First-principles data

| Crystal | Symmetry | System | expt. | Theory | Electron band mass [m_e] |
|---|---|---|---|---|---|
| Y2ScInN4 | R3m | - | - | mBJ | 0.50 |
| ordered Mg0.5Hg0.5Br2 | P-4m2 | - | - | LDA+SOC | 0.36 |
| silica | Fd-3m | - | SiO2 (amorphous): electron mass = 0.5 m_e (film, tunnelling effective mass, thermally grown thin oxide, Fowler-Nordheim tunnelling) | PBEsol | 0.59 |
| gamma-stannous fluoride | - | - | - | LDA | 0.65 |
| ordered Hf0.25Zr0.75O2 | Amm2 | under biaxial strain of -0.5% in the (001) plane | - | PBE | 0.87 |
| HfPtS2Se2 | P2/m | - | - | r2SCAN+D3(BJ)-ATM | 0.42 |
| double perovskite Cs2AgInF6 | Fm-3m | +1.5% uniaxial strain along [001] | - | PBEsol | 0.42 |
| GeSiO4 | Cmmm | - | - | SCAN | 0.35 |